DFT results

Calculations on a MnTi3Te6(0001) slab [R-3] with r2SCAN yield a surface energy of 0.31 J/m2.
Calculations on CaAgBi2 [P4/nmm] with HSE06 with spin-orbit coupling yield a calculated band gap of 0.00 eV.
With r2SCAN, we obtain for the (01-12) surface of Ti4Fe3Co [R-3m] a surface energy of 2.52 J/m2.
With r2SCAN, we obtain for MgPH [P4/nmm] a formation energy of -0.40 eV/atom.
Calculations on a KPtGa6(201) slab [P4/mmm] with PBEsol yield a surface energy of 0.75 J/m2.
With r2SCAN+rVV10, we obtain for a neutral silver vacancy (V(Ag)) in AgHgCd2InTeS4 [P1] (Ag-rich chemical potentials) a formation energy of 1.23 eV.
With r2SCAN, we obtain for CuB2O4 [Pccn] a formation energy of -1.99 eV/atom.
Calculations on CsAlTe2 [I-42d] with G0W0 with spin-orbit coupling yield a calculated band gap of 3.44 eV.
Calculations on a hydrogen interstitial (H(i)) in Be12GeSi8B3C9N3 [P31m] with r2SCAN, against HSE06's band edges yield a formation energy of interstitial H⁺ at the valence-band top of 2.70 eV.
With r2SCAN, we obtain for Ba3Al12S20 [Pm] a formation energy of -1.49 eV/atom.
With r2SCAN, we obtain for a neutral carbon vacancy (Vac(C)) in Ta3VC4 [R-3m] an energy of a vacancy of the most electronegative element of 0.00 eV and a change of the net moment by a vacancy of 0.34 μB.
Calculations on LiMgHf2B5 [R3m] with r2SCAN yield a density of 6.95 g/cm³, an energy above competing phases of 20 meV/atom, a cohesive energy of 5.97 eV/atom and a states at Fermi level of 0.11 per eV per atom.
Calculations on Nd6ScMg22 [R3m] with r2SCAN yield a volume of 26.0 Å³/atom.
Calculations on CaPbS2 [R-3m] with r2SCAN+rVV10 yield a density of 5.24 g/cm³, an energy above competing phases of 23 meV/atom and a cohesive energy of 4.42 eV/atom.
Calculations on Cu2CdGeTe3Se [Cm] with HSE06+D3 yield a calculated least direct gap of 0.88 eV, a calculated band gap with spin-orbit coupling of 0.62 eV, a density of 6.17 g/cm³ and an energy above competing phases of 8 meV/atom.
With r2SCAN, we obtain for a Sr5GaO2(010) slab [Cmmm] a work function of 2.20 eV.
Calculations on KGa2Ge [P4/nmm] with r2SCAN+rVV10 yield a density of 4.58 g/cm³, an energy above competing phases of 31 meV/atom, a cohesive energy of 2.97 eV/atom and a states at Fermi level of 0.24 per eV per atom.
With HSE06+D3, we obtain for AgMgCdAlTe4 [I-4] a calculated least direct gap of 2.21 eV, a calculated band gap with spin-orbit coupling of 1.95 eV, a density of 5.25 g/cm³ and an energy above competing phases of 26 meV/atom.
With r2SCAN, we obtain for a neutral nickel vacancy (V(Ni)) in YNi3 [P3m1] a change of the net moment by a vacancy of -1.11 μB.
With r2SCAN, we obtain for RbHf4Zr2N7 [R-3m] a magnetic moment of 0.00 μB/atom.
With r2SCAN, we obtain for Ti9Si5Te2 [P42/mcm] a largest atomic moment of 0.34 μB, a magnetisation of 0.00 T, a size of the spin polarisation at Fermi level of 0.00 % and a lead of parallel spins over the best other order of -10 meV per magnetic atom.
With HSE06, we obtain for thortveitite-type In2Ge2O7 [C2/m] a calculated band gap of 3.82 eV. In experiments on it, the band gap is 4.43 eV.
With r2SCAN+rVV10, we obtain for a CaPtSc6I12(11-20) slab [R-3] an adsorption energy of CO by the try's functional of -0.71 eV and a length of the adsorbed CO's bond of 1.128 Å.
Calculations on SnSe2 [Pnma] with r2SCAN+rVV10 yield a shear modulus of 18 GPa and a Young's modulus of 48 GPa.
Calculations on TbB2C2 [P4/mbm] with r2SCAN (remark: 4f levels left out) yield a calculated band gap of 0.00 eV.
With r2SCAN+U, at the ground state's structure, we obtain for Li2SrSiO4 [P3121] an estimated depth of Ce³⁺'s 5d level below the conduction band of 1.27 eV.
Calculations on NaLa4Co2Zn2B2 [I4/mmm] with r2SCAN+rVV10 yield a volume of 22.2 Å³/atom.
Calculations on Ti2BN [P63/mmc] with the RPA on formation and cohesion (on r2SCAN's orbitals) (remark: from hcp Ti) yield a formation energy by the RPA of -1.31 eV per atom.
Calculations on Ga2S3 [Cmc21] with r2SCAN yield an electronic permittivity by r2SCAN of 5.48. In the lab, Ga2S3 (γ, F-43m) shows an electronic permittivity of 5.8 (298 K, infrared reflectivity).
Calculations on interstitial H in WAs2S2 [Pc] with r2SCAN+rVV10, against HSE06's band edges yield a defect's donor level, below the conduction-band bottom of 0.57 eV, a defect's acceptor level, above the valence-band top of 0.67 eV, a defect's deepest level, from the nearer band edge of 0.57 eV and a formation energy of interstitial H⁺ at the valence-band top of 1.04 eV.
Calculations on BaPa2P4 [I-42d] with PBEsol yield a shear modulus of 49 GPa and a Young's modulus of 125 GPa.
Calculations on the (021) surface of Zr3WRe5 [Cmcm] with r2SCAN yield a surface energy of 3.08 J/m2.